Zn$_{2}$PbGeAs$_{4}$ [I$\bar{4}$, no. 82] was studied in Boltzmann equation in r2SCAN (remark: without scattering by electrons), where its r2SCAN Boltzmann-transport lattice thermal conductivity anisotropy (highest/lowest direction) at 300 K equals 1.11, its minimum over directions of the lattice thermal conductivity κ$_{l}$ at 300 K from r2SCAN Boltzmann transport equals 8.92 W/m-K and its κ$_{l}$,avg (300 K, phonon BTE, r2SCAN) equals 9.56 W/m-K.
ordered Hg$_{0.5}$Cd$_{0.5}$Te$_{0.5}$Se$_{0.5}$ [R3m, no. 160] was studied in Boltzmann equation in r2SCAN+rVV10 (remark: without scattering by electrons), where its r2SCAN Boltzmann-transport lattice thermal conductivity anisotropy (highest/lowest direction) at 300 K equals 1.46, its minimum over directions of the lattice thermal conductivity κ$_{l}$ at 300 K from r2SCAN Boltzmann transport equals 0.70 W/m-K and its r²SCAN+rVV10 κ$_{l}$,avg at T = 300 K equals 0.912 W/m-K.
Within Boltzmann equation in r2SCAN, Ni$_{3}$In$_{7}$ [Im$\bar{3}$m, no. 229] (remark: without scattering by electrons; metallic, and in good metals electrons carry most of the heat; the lattice part leaves out scattering by electrons, so may be too high) is found to have a r2SCAN Boltzmann-transport lattice thermal conductivity anisotropy (highest/lowest direction) at 300 K of 1.00, a minimum over directions of the lattice thermal conductivity κ$_{l}$ at 300 K from r2SCAN Boltzmann transport of 1.75 W/m-K and an isotropic average of the lattice thermal conductivity at 300 K at the r2SCAN level of 1.75 W/m-K.
Within Boltzmann equation in r2SCAN+rVV10, AgAlTe2 [I-42d] is found to have a r2SCAN Boltzmann-transport lattice thermal conductivity anisotropy (highest/lowest direction) at 300 K of 1.08, a minimum over directions of the lattice thermal conductivity κ$_{l}$ at 300 K from r2SCAN Boltzmann transport of 1.44 W/m-K, a mode-averaged phonon linewidth normalized by frequency at 300 K in r2SCAN with van der Waals corrections of 2.7 % and a κ$_{l}$,avg (300 K, phonon BTE, r2SCAN) of 1.51 W/m-K.
CaFeTeO6 [C2] was studied in Boltzmann equation in r2SCAN (remark: without scattering by spins), where its r2SCAN Boltzmann-transport lattice thermal conductivity anisotropy (highest/lowest direction) at 300 K equals 2.03, its minimum over directions of the lattice thermal conductivity κ$_{l}$ at 300 K from r2SCAN Boltzmann transport equals 4.58 W/m-K and its isotropic average of the lattice thermal conductivity at 300 K at the r2SCAN level equals 7.65 W/m-K.
Within Boltzmann equation in r2SCAN, PtSe [P4$_{2}$/mmc, no. 131] is found to have a r2SCAN Boltzmann-transport lattice thermal conductivity anisotropy (highest/lowest direction) at 300 K of 1.15, a minimum over directions of the lattice thermal conductivity κ$_{l}$ at 300 K from r2SCAN Boltzmann transport of 34.49 W/m-K, a mean phonon Γ/ω (r2SCAN, 300 K) of 0.3 % and a κ$_{l}$,avg (300 K, phonon BTE, r2SCAN) of 37.91 W/m-K.
mullite-type Bi$_{2}$Fe$_{4}$O$_{9}$ was studied in Boltzmann equation in r2SCAN (remark: without scattering by spins), where its r2SCAN Boltzmann-transport lattice thermal conductivity anisotropy (highest/lowest direction) at 300 K equals 1.22, its minimum over directions of the lattice thermal conductivity κ$_{l}$ at 300 K from r2SCAN Boltzmann transport equals 3.15 W/m-K and its isotropic average of the lattice thermal conductivity at 300 K at the r2SCAN level equals 3.57 W/m-K.
Li$_{2}$EuSiTe$_{4}$ [I$\bar{4}$2m, no. 121] was studied in Boltzmann equation in r2SCAN (remark: without scattering by spins), where its r2SCAN Boltzmann-transport lattice thermal conductivity anisotropy (highest/lowest direction) at 300 K equals 1.20, its minimum over directions of the lattice thermal conductivity κ$_{l}$ at 300 K from r2SCAN Boltzmann transport equals 1.00 W/m-K and its κ$_{l}$,avg (300 K, phonon BTE, r2SCAN) equals 1.14 W/m-K.
Gd$_{5}$Ru$_{2}$O$_{12}$ [C2/m, no. 12] was studied in Boltzmann equation in r2SCAN (remark: without scattering by spins), where its r2SCAN Boltzmann-transport lattice thermal conductivity anisotropy (highest/lowest direction) at 300 K equals 1.42, its minimum over directions of the lattice thermal conductivity κ$_{l}$ at 300 K from r2SCAN Boltzmann transport equals 8.10 W/m-K and its κ$_{l}$,avg (300 K, phonon BTE, r2SCAN) equals 9.52 W/m-K.
Within Boltzmann equation in r2SCAN, CaCd$_{7}$O$_{8}$ [P$\bar{6}$m2, no. 187] is found to have a r2SCAN Boltzmann-transport lattice thermal conductivity anisotropy (highest/lowest direction) at 300 K of 2.28, a minimum over directions of the lattice thermal conductivity κ$_{l}$ at 300 K from r2SCAN Boltzmann transport of 7.86 W/m-K, a r2SCAN BTE mode-averaged phonon linewidth normalized by frequency at 300 K of 3.03 % and an isotropic average of the lattice thermal conductivity at 300 K at the r2SCAN level of 11.21 W/m-K.
Within Boltzmann equation in r2SCAN, ordered Cd$_{0.8}$Zn$_{0.2}$O [R3m, no. 160] is found to have a r2SCAN Boltzmann-transport lattice thermal conductivity anisotropy (highest/lowest direction) at 300 K of 1.63, a minimum over directions of the lattice thermal conductivity κ$_{l}$ at 300 K from r2SCAN Boltzmann transport of 4.43 W/m-K, a mean phonon Γ/ω (r2SCAN, 300 K) of 2.4 % and a κ$_{l}$,avg (300 K, phonon BTE, r2SCAN) of 6.29 W/m-K.
stannite Cu2HgGeTe4 [I-42m] was studied in Boltzmann equation in r2SCAN+rVV10 (remark: without scattering by electrons), where its r2SCAN Boltzmann-transport lattice thermal conductivity anisotropy (highest/lowest direction) at 300 K equals 1.33, its minimum over directions of the lattice thermal conductivity κ$_{l}$ at 300 K from r2SCAN Boltzmann transport equals 2.20 W/m-K, its κ$_{l}$,avg (300 K, phonon BTE, r2SCAN) equals 2.69 W/m-K and its direction-averaged lattice thermal conductivity κ$_{L}$ for 20 nm grains at 300 K from dispersion-corrected r2SCAN equals 0.941 W/m-K.